First-principles data

Compound & Case & Functional & Remark & Energy to detach one atom as an isolated adatom [eV] \\
\hline
5-atom niobium cluster supported on bare β-Si$_3$N$_4$(0001) & lowest form found, unreacted with the surface & r²SCAN+rVV10 & this method missed its lab check; an atom lies within the surface; rests on an intact structure that is metastable against reacting with the surface; the surface is metastable, as it has a lower form; the flat form isn't level & -0.78 \\